SevenNet-l3i5 (machine-learned potential) gives Ru2NiPdSi2 in P4/mmm an average volume per atom of 13.3 Å3/atom.
mBEEF gives intermetallic MnAu5Ag2 in I4/mmm a DOS within ~0.2 eV of E_F of 0.284 states/eV per atom, a spin polarisation in the vicinity of the Fermi level of -7.06 % and a maximum local spin moment of 4.294 Bohr magnetons.
DFT (PBEsol) predicts that lanthanum bismuth oxide (LaBiO2) in R-3m has a calculated bandgap of 0.00 eV.
DFT (LDA) gives HgCdSeTe in Fmm2 (remark: doubtful: it includes the strain energy of another functional's geometry) a configurational energy (P-4m2 ordering taken as zero) of -0.508 meV per atom.